Within HSE06, a regular Si-O bond near the interface of SiO2 on the polar faces of 4H-SiC (0.1 Å into the amorphous SiO2 from interface 1, the Si face, (0001), of 4H-SiC against SiO2, total charge 0, reaction: Si-O + H2O → Si-OH + H-O) (remark: one path at one site in one model; the bonds that change differ from those named; not checked against measurements) is found to have a forward barrier height of 5.14 eV, a reverse barrier of 0.18 eV and an E_FS − E_IS of 4.97 eV.
Within RPBE, a onefold-coordinated O dangling bond (one Si neighbour) near the interface of SiO₂ on Si(001), model 2 (3.4 Å into the amorphous SiO2 from interface 2, total charge 0, reaction: O-H → bare O + H in a nearby bond) (remark: one path at one site in one model; an end point may not be fully relaxed; not checked against measurements) is found to have a forward barrier height of 3.57 eV, a reverse barrier of 0.54 eV and an E_FS − E_IS of 3.03 eV.